Simulation summary

With r²SCAN, we obtain for MgPt5Te [P4/mmm, #123] a bulk modulus of 182 GPa.
With r²SCAN, we obtain for Zr6MoZn5 [Cmmm, #65] a bulk modulus of 119 GPa.
With r2SCAN+rVV10, we obtain for ordered W0.75Mo0.25Te0.5Se0.5S [P3m1, #156] a bulk modulus of 54 GPa.
With r²SCAN, we obtain for TiPd3Al [Cmcm] a bulk modulus of 175 GPa.
Calculations on Y5Ge2B8 [P4/mbm, #127] with r²SCAN yield a bulk modulus of 127 GPa.
Calculations on ordered ScGa0.5Al0.5 [P4/mmm, #123] with r²SCAN yield a bulk modulus of 82 GPa.
With r²SCAN, we obtain for Cu3Au-type Pd3Pb a bulk modulus of 146 GPa.
With r²SCAN, we obtain for AuP [Imma] a bulk modulus of 49 GPa.
Calculations on Zr2ZnAl [P4/mmm] with r²SCAN yield a bulk modulus of 109 GPa.
With r²SCAN, we obtain for LaY2Ir2PtZn3 [Amm2] a bulk modulus of 110 GPa.
Calculations on ordered PdSe0.5S0.5 [P-4m2, #115] with r²SCAN yield a bulk modulus of 99 GPa.
Calculations on Tb10Mn13C18 [I-43m] with r²SCAN yield a bulk modulus of 144 GPa.
With r²SCAN, we obtain for SrGa3Sn [Imm2, #44] a bulk modulus of 52 GPa.
With r2SCAN+rVV10, we obtain for BaPtBiSb [Cmcm, #63] a bulk modulus of 62 GPa.
Calculations on HfCuAl [P-62m, #189] with r²SCAN yield a bulk modulus of 142 GPa.
With r²SCAN, we obtain for Hf2TlC MAX phase a bulk modulus of 138 GPa.
Calculations on Bi2NiSbO8 [Cmmm, #65] with r2SCAN+U yield a bulk modulus of 163 GPa.
With r²SCAN, we obtain for Ba3SrBi2O9 [P-3m1] a bulk modulus of 99 GPa.
With r2SCAN+rVV10, we obtain for Bi3InS6 [Cmc21, #36] a bulk modulus of 57 GPa.
Calculations on Nb6VFe [I4/mmm] with r²SCAN yield a bulk modulus of 164 GPa.
Calculations on Cu4Zn5Ga [C2/m, #12] with r²SCAN yield a bulk modulus of 111 GPa.
With r²SCAN, we obtain for Rh2GaSi [P4/mmm, #123] a bulk modulus of 209 GPa.
With r²SCAN, we obtain for NdP3O9 [C2221, #20] a bulk modulus of 76 GPa.
With r2SCAN+rVV10, we obtain for TaMo2Se4S2 [R3m, #160] a bulk modulus of 53 GPa.